Formula	Symmetry	System	Functional	Mean atomic volume [Å3/atom]
orthorhombic scandium digermanide	Cmcm, orthorhombic	biaxially strained by -0.8% in the (001) plane	hybrid DFT (HSE06)	18